Simulation summary

PBE0-D3(BJ)/SMD//B3LYP-D4 run on Si(NH2)F2-NHSiH3 + HF reaction in water (Si–N bond breaking, silicon nitride cluster model), 3 further explicit waters, etchant at 1 mol/L, associative path (remark: this method missed its lab check; the change with temperature is unreliable; ωB97M-V's Si-N barriers are far below those from measured etch rates) finished: common logarithm of the transition-state theory (TST) rate per bond per second in 1 molar etchant at 80 °C = 5.4
LC-ωPBE-D3(BJ)/SMD//B3LYP-D4 run on Ge–Ge bond scission in the Ge model cluster Ge(GeH3)3–GeH3 by F⁻(aq), 3 further explicit waters, etchant at 1 mol/L, direct path with no adduct (remark: this method missed its lab check; the change with temperature is unreliable; ωB97M-V's barriers for Ge and SiGe are far above those from measured etch rates) finished: common logarithm of the transition-state theory (TST) rate per bond per second in 1 molar etchant at 80 °C = -16.1
LC-ωPBE-D3(BJ)/SMD//B3LYP-D4 run on the aqueous cleavage of the Si-C bond of Si(OH)3-CH3 (a cluster model of a low-k organosilicate) by two HF, 3 further explicit waters, etchant at 1 mol/L, its parts already together, associative path (remark: this method missed its lab check; the change with temperature is unreliable) finished: log10 of the pseudo-first-order Eyring rate constant per bond in s⁻¹ at 80 °C and 1 mol/L preassociated etchant = -14.0
PBE0-D3(BJ)/SMD//B3LYP-D4 run on aqueous cleavage of the Si-Si bond of SiH3-SiH3 (a cluster model of silicon) by two HF, 3 further explicit waters, etchant at 1 mol/L, its parts already together, direct path with no adduct (remark: this method missed its lab check; the change with temperature is unreliable) finished: log10 of the pseudo-first-order Eyring rate constant per bond in s⁻¹ at 80 °C and 1 mol/L preassociated etchant = -6.1
PBE0-D3(BJ)/SMD//B3LYP-D4 run on aqueous wet-etch step in which water breaks the Ge-H bond of the germanium model cluster GeH(GeH3)F-H, 3 further explicit waters, in pure water, associative path (remark: this method missed its lab check; the change with temperature is unreliable; ωB97M-V's barriers for Ge and SiGe are far above those from measured etch rates) finished: lg(k/s⁻¹) per bond from Eyring theory in pure H2O at 80 °C = -7.5, lg(k/s⁻¹) per bond from Eyring theory in pure H2O at 160 °C = -5.3
PBE0-D3(BJ)/SMD//B3LYP-D4 run on aqueous cleavage of the Si-N bond of Si(SiH3)(NH2)2-NHSiH3 (a cluster model of silicon-rich nitride) by HF with H3O⁺, 3 further explicit waters, etchant at 1 mol/L, its parts already together, associative path (remark: this method missed its lab check; the change with temperature is unreliable; probably overstates the barrier, as another protonated group would leave first; ωB97M-V's Si-N barriers are far below those from measured etch rates) finished: log10 of the pseudo-first-order Eyring rate constant per bond in s⁻¹ at 80 °C and 1 mol/L preassociated etchant = 7.7
LC-ωPBE-D3(BJ)/SMD//B3LYP-D4 run on aqueous cleavage of the Al-O bond of [Al(OH)(H2O)4-OH2]²⁺ by water, 3 further explicit waters, in pure water, water exchange (remark: this method missed its lab check; the change with temperature is unreliable; continuum solvation is poor at so high a charge; ωB97M-V's barriers on metals are below measured ones) finished: lg(k/s⁻¹) per bond from Eyring theory in pure H2O at 80 °C = 8.1, lg(k/s⁻¹) per bond from Eyring theory in pure H2O at 160 °C = 8.5
r2SCAN-D4/SMD//B3LYP-D4 run on F⁻-induced Si–N bond scission in Si(OH)3-NHSi(OH)3 (a cluster representing silicon nitride) in water, 3 further explicit waters, etchant at 1 mol/L, associative path (remark: this method missed its lab check; the change with temperature is unreliable; ωB97M-V's Si-N barriers are far below those from measured etch rates) finished: common logarithm of the transition-state theory (TST) rate per bond per second in 1 molar etchant at 80 °C = 6.0
LC-ωPBE-D3(BJ)/SMD//B3LYP-D4 run on Si–Si bond oxidation in SiH2(OH)-SiH(SiH3)2 (Si cluster model) by aqueous HO2⁻, 3 further explicit waters, etchant at 1 mol/L, multistep oxidation (remark: this method missed its lab check; the change with temperature is unreliable) finished: common logarithm of the transition-state theory (TST) rate per bond per second in 1 molar etchant at 80 °C = 6.6
r2SCAN-D4/SMD//B3LYP-D4 run on the aqueous cleavage of the Hf-O bond of Hf(OH)3-OZr(OH)3 (a cluster model of doped or mixed HfO2) by HCl, 3 further explicit waters, etchant at 1 mol/L, its parts already together, a path on which the metal first binds the new group (remark: this method missed its lab check; the change with temperature is unreliable; the metal has fewer neighbors than in many solids, so may react far more easily than its film; the metal may hold too few waters; ωB97M-V's barriers on metals are below measured ones; forms with a further bridge, which can be much lower, were left out) finished: log10 of the pseudo-first-order Eyring rate constant per bond in s⁻¹ at 80 °C and 1 mol/L preassociated etchant = 2.3
LC-ωPBE-D3(BJ)/SMD//B3LYP-D4 run on Si-N cleavage by F⁻(aq) + NH4⁺(aq) in Si(NH2)3-NH2 (SiN cluster model), 3 further explicit waters, etchant at 1 mol/L, its parts already together, associative path (remark: this method missed its lab check; the change with temperature is unreliable; ωB97M-V's Si-N barriers are far below those from measured etch rates) finished: log10 of the pseudo-first-order Eyring rate constant per bond in s⁻¹ at 80 °C and 1 mol/L preassociated etchant = 5.4
PBE0-D3(BJ)/SMD//B3LYP-D4 run on aqueous cleavage of the Ti-N bond of Ti(OOH)(OH)2-NHTi(OH)3 (a cluster model of titanium nitride in peroxide) by HO2⁻ (keeping its O-O bond), 3 further explicit waters, etchant at 1 mol/L, a path on which the metal first binds the new group (remark: this method missed its lab check; the change with temperature is unreliable; the metal has fewer neighbors than in many solids, so may react far more easily than its film; the metal may hold too few waters; ωB97M-V's barriers on metals are below measured ones; forms with a further bridge, which can be much lower, were left out) finished: common logarithm of the transition-state theory (TST) rate per bond per second in 1 molar etchant at 80 °C = 6.6
DLPNO-CCSD(T)/CBS//B3LYP-D4 plus ωB97M-V/SMD solvation run on the aqueous cleavage of the Si-C bond of Si(OH)3-C2H5 (a cluster model of a low-k film, as made or after a plasma) by HF, 3 further explicit waters, etchant at 1 mol/L, associative path (remark: this method missed its lab check; the change with temperature is unreliable) finished: common logarithm of the transition-state theory (TST) rate per bond per second in 1 molar etchant at 80 °C = -14.0
LC-ωPBE-D3(BJ)/SMD//B3LYP-D4 run on reaction in water in which the HO2⁻ anion oxidizes the Si–H bond of Si(OH)F2-H, 3 further explicit waters, etchant at 1 mol/L, multistep oxidation (remark: this method missed its lab check; the change with temperature is unreliable) finished: common logarithm of the transition-state theory (TST) rate per bond per second in 1 molar etchant at 80 °C = -2.3
DLPNO-CCSD(T)/CBS//B3LYP-D4 plus ωB97M-V/SMD solvation run on cleavage of the Si–Si bond in the Si cluster model SiH2(SiH3)-SiH3 by aqueous F⁻, 1 further explicit water, etchant at 1 mol/L, associative path (remark: this method missed its lab check; the change with temperature is unreliable; rough, as its top isn't a saddle; with so few waters the separated reactants lie too high, so the etchant seems too reactive) finished: common logarithm of the transition-state theory (TST) rate per bond per second in 1 molar etchant at 80 °C = 2.4
LC-ωPBE-D3(BJ)/SMD//B3LYP-D4 run on Si-N bond breaking by HF(aq) in SiCN modeled as a Si(NH2)3-N(CH3)2 cluster, 3 further explicit waters, etchant at 1 mol/L, associative path (remark: this method missed its lab check; the change with temperature is unreliable; ωB97M-V's Si-N barriers are far below those from measured etch rates) finished: common logarithm of the transition-state theory (TST) rate per bond per second in 1 molar etchant at 80 °C = 8.7
r2SCAN-D4/SMD//B3LYP-D4 run on H3PO4-assisted Si-N hydrolysis step in aqueous etching of SiBN (modeled by the Si(OH)3-NHBH2 cluster), 3 further explicit waters, etchant at 1 mol/L, direct path with no adduct (remark: this method missed its lab check; the change with temperature is unreliable; ωB97M-V's Si-N barriers are far below those from measured etch rates) finished: common logarithm of the transition-state theory (TST) rate per bond per second in 1 molar etchant at 80 °C = -2.2, common logarithm of the transition-state theory (TST) rate per bond per second in 1 molar etchant at 160 °C = -1.2
LC-ωPBE-D3(BJ)/SMD//B3LYP-D4 run on aqueous cleavage of the Si-N bond of Si(OH)3-NHSiH3 (a cluster model of silicon nitride) by water (helped by NH4⁺), 3 further explicit waters, etchant at 1 mol/L, associative path (remark: this method missed its lab check; the change with temperature is unreliable; ωB97M-V's Si-N barriers are far below those from measured etch rates) finished: common logarithm of the transition-state theory (TST) rate per bond per second in 1 molar etchant at 80 °C = 0.7
LC-ωPBE-D3(BJ)/SMD//B3LYP-D4 run on aqueous cleavage of the Si-O bond of Si(OSi(OH)3)2(OH)-OSi(OH)3 (a cluster model of SiO2) by F⁻, 3 further explicit waters, etchant at 1 mol/L, associative path (remark: this method missed its lab check; the change with temperature is unreliable) finished: common logarithm of the transition-state theory (TST) rate per bond per second in 1 molar etchant at 80 °C = 1.2
LC-ωPBE-D3(BJ)/SMD//B3LYP-D4 run on aqueous cleavage of the B-N bond of B(OH)2-NHBH2 (a cluster model of boron nitride) by HF, 3 further explicit waters, etchant at 1 mol/L, associative path (remark: this method missed its lab check; the change with temperature is unreliable) finished: common logarithm of the transition-state theory (TST) rate per bond per second in 1 molar etchant at 80 °C = 1.7
PBE0-D3(BJ)/SMD//B3LYP-D4 run on hydrolytic Si–N scission by the acid H3O⁺(aq) in a Si(NH2)3-NHSiH3 cluster representing silicon nitride, 3 further explicit waters, etchant at 1 mol/L, associative path (remark: this method missed its lab check; the change with temperature is unreliable; probably overstates the barrier, as another protonated group would leave first; another path, with a much lower barrier, may be taken instead; ωB97M-V's Si-N barriers are far below those from measured etch rates) finished: common logarithm of the transition-state theory (TST) rate per bond per second in 1 molar etchant at 80 °C = 4.0, common logarithm of the transition-state theory (TST) rate per bond per second in 1 molar etchant at 160 °C = 5.5
r2SCAN-D4/SMD//B3LYP-D4 run on hydrolytic cleavage of the silicon–carbon bond in Si(OH)3-CH2SiH3 (a molecular model for SiC or SiCO) by H3O⁺ in aqueous acid, 6 further explicit waters, etchant at 1 mol/L, direct path with no adduct (remark: this method missed its lab check; the change with temperature is unreliable; probably too high, as the hydronium must stay beside the bond) finished: common logarithm of the transition-state theory (TST) rate per bond per second in 1 molar etchant at 80 °C = -9.4, common logarithm of the transition-state theory (TST) rate per bond per second in 1 molar etchant at 160 °C = -7.1
PBE0-D3(BJ)/SMD//B3LYP-D4 run on the aqueous cleavage of the Al-O bond of Al(OH)F(H2O)-OAl(OH)2(H2O) (a cluster model of Al2O3) by acid hydrolysis with H3O⁺, 3 further explicit waters, etchant at 1 mol/L, hydrolysis (remark: this method missed its lab check; the change with temperature is unreliable; the metal has fewer neighbors than in many solids, so may react far more easily than its film; the metal may hold too few waters; ωB97M-V's barriers on metals are below measured ones; forms with a further bridge, which can be much lower, were left out) finished: common logarithm of the transition-state theory (TST) rate per bond per second in 1 molar etchant at 80 °C = 4.2, common logarithm of the transition-state theory (TST) rate per bond per second in 1 molar etchant at 160 °C = 5.4
PBE0-D3(BJ)/SMD//B3LYP-D4 run on cleavage of the Si–O bond by aqueous NH2O⁻ in the Si(OH)F2-OSiH3 cluster model of SiO2, 3 further explicit waters, etchant at 1 mol/L, associative path (remark: this method missed its lab check; the change with temperature is unreliable) finished: common logarithm of the transition-state theory (TST) rate per bond per second in 1 molar etchant at 80 °C = 2.4
LC-ωPBE-D3(BJ)/SMD//B3LYP-D4 run on the aqueous oxidation of the Si-H bond of Si(GeH3)2(SiH3)-H (a cluster model of SiGe) by H2O2, 3 further explicit waters, etchant at 1 mol/L, multistep oxidation (remark: this method missed its lab check; the change with temperature is unreliable) finished: common logarithm of the transition-state theory (TST) rate per bond per second in 1 molar etchant at 80 °C = -13.0
ωB97M-V/C-PCM//B3LYP-D4 run on aqueous cleavage of the Si-Si bond of SiH3-SiH3 (a cluster model of silicon) by acid hydrolysis with H3O⁺, 3 further explicit waters, etchant at 1 mol/L, direct path with no adduct (remark: this method missed its lab check; the change with temperature is unreliable; probably too high, as the hydronium must stay beside the bond) finished: common logarithm of the transition-state theory (TST) rate per bond per second in 1 molar etchant at 80 °C = -14.8, common logarithm of the transition-state theory (TST) rate per bond per second in 1 molar etchant at 160 °C = -11.3
PBE0-D3(BJ)/SMD//B3LYP-D4 run on the aqueous cleavage of the Si-Si bond of SiH2(OH)-SiH(SiH3)2 (a cluster model of silicon) by F⁻, 3 further explicit waters, etchant at 1 mol/L, associative path (remark: this method missed its lab check; the change with temperature is unreliable) finished: common logarithm of the transition-state theory (TST) rate per bond per second in 1 molar etchant at 80 °C = 5.0
LC-ωPBE-D3(BJ)/SMD//B3LYP-D4 run on aqueous oxidation of the Ge-Ge bond of Ge(GeH3)(SiH3)(OH)-GeH3 (a cluster model of SiGe) by peracetic acid, 3 further explicit waters, etchant at 1 mol/L, one-step oxidation (remark: this method missed its lab check; the change with temperature is unreliable; B3LYP-D4 and ωB97M-V disagree, so the saddle may be misplaced; ωB97M-V's barriers for Ge and SiGe are far above those from measured etch rates) finished: common logarithm of the transition-state theory (TST) rate per bond per second in 1 molar etchant at 80 °C = -11.9
r2SCAN-D4/SMD//B3LYP-D4 run on Si–O bond scission in Si(OH)3-OSi(OH)3, a molecular model of SiO2, via acidic hydrolysis with H3O⁺ in water, 3 further explicit waters, etchant at 1 mol/L, associative path (remark: this method missed its lab check; the change with temperature is unreliable; probably too high, as the hydronium must stay beside the bond) finished: common logarithm of the transition-state theory (TST) rate per bond per second in 1 molar etchant at 80 °C = -1.2, common logarithm of the transition-state theory (TST) rate per bond per second in 1 molar etchant at 160 °C = -0.5
LC-ωPBE-D3(BJ)/SMD//B3LYP-D4 run on OH⁻-induced Si–Si cleavage of Si(OH)3-SiH3 in water (cluster model for Si), 4 further explicit waters, etchant at 1 mol/L, associative path (remark: this method missed its lab check; the change with temperature is unreliable) finished: common logarithm of the transition-state theory (TST) rate per bond per second in 1 molar etchant at 80 °C = 4.1
r2SCAN-D4/SMD//B3LYP-D4 run on aqueous cleavage of the As-O bond of As(OH)2-OAs(OH)2 (a cluster model of the native oxide of a III-V compound of As) by HCl, 3 further explicit waters, etchant at 1 mol/L, its parts already together, direct path with no adduct (remark: this method missed its lab check; the change with temperature is unreliable) finished: log10 of the pseudo-first-order Eyring rate constant per bond in s⁻¹ at 80 °C and 1 mol/L preassociated etchant = 5.4
r2SCAN-D4/SMD//B3LYP-D4 run on scission by HF(aq) with CH3COOH(aq) of the Si–N bond in the SiF3-NHSiH3 cluster model of SiN_x, 3 further explicit waters, etchant at 1 mol/L, its parts already together, associative path (remark: this method missed its lab check; the change with temperature is unreliable; ωB97M-V's Si-N barriers are far below those from measured etch rates) finished: log10 of the pseudo-first-order Eyring rate constant per bond in s⁻¹ at 80 °C and 1 mol/L preassociated etchant = 7.5